Calculations on PbGe (space group No. 156) with r2SCAN yield a density of 7.678 g/cm^3, an average distance from each atom to its closest neighbor of 2.655 Å, an a-axis length of 3.871 Å, a length of lattice vector c of 13.99 Å and a Pb-site bond length averaged over the 4 nearest neighbours of 3.303 Å.
Calculations on InAl2GaAs2Sb2 (space group No. 6) (-0.75% biaxial strain in the (010) plane) with HSE06 yield a theoretical electronic band gap of 0.8 eV.
With PET-OMat-S (machine-learned potential), we obtain for ReSn4 (space group I4/mmm) a bulk modulus K of 72 GPa.
Calculations on Lu2NO (space group No. 166) with r2SCAN yield a density of electronic states g(E) within roughly 0.2 eV on either side of the Fermi level of 0.222 states/eV per atom, an average electron speed at the Fermi level of 8.516 10⁵ m/s, a Drude plasma energy ħω_p averaged over directions of 6.141 eV, a Drude plasma frequency for light polarized in the basal plane of 6.418 eV, a c-axis Drude plasma frequency of 5.545 eV and a mean ρ0 × λ over crystal directions of 12.36 10⁻¹⁶ Ω m².
With LAK, we obtain for TaZnNi (space group No. 194) a formation energy from the elements of -0.1 eV per atom.
Calculations on Ta3NbRh4 (space group No. 139) with HSE06 yield a formation energy from the elements of -0.6 eV per atom.
With PBEsol, we obtain for Zr4SnGe (space group No. 74) a density of electronic states g(E) within roughly 0.4 eV on either side of the Fermi level of 0.751 states/eV per atom.
With r2SCAN+rVV10+SOC, we obtain for Rh4Sn3Pb5 (space group No. 215) (+2.4% uniaxial strain along [110], other dimensions held) an E_strained − E_unstrained of 4.401 meV per atom and an axial stress under uniaxial loading (tensile positive) of 2.674 GPa.